Within r2SCAN meta-GGA, AgHg2GaSe4 in I-42m is found to have a mean atomic volume of 27.2 Å3/atom.

Within DFT (PBEsol), FrTlInCl3 in Cmmm is found to have a mean atomic volume of 35.8 Å3/atom.

Au₄RhRu₃ in C222 was studied in WC, where its mean atomic volume equals 15.3 Å3/atom.

NbTiPb₂O₆ in P4/mmm ((001) in-plane biaxial strain of -1%) was studied in HISS, where its mean atomic volume equals 12.4 Å3/atom.

LiPdZr₄ in P4/mmm was studied in HSE06 hybrid DFT, where its mean atomic volume equals 20.7 Å3/atom.

Zn₂Pb₂S₃Te in R3m was studied in SOGGA, where its mean atomic volume equals 26.4 Å3/atom.

ordered Ta₀.₆₂₅Nb₀.₃₇₅ in P4/mmm was studied in PET-OMAD-S (machine-learned potential), where its mean atomic volume equals 17.6 Å3/atom.

GaCu₃Ti₂ in R3̄m was studied in r²SCAN+D3(BJ)-ATM, where its mean atomic volume equals 13.7 Å3/atom.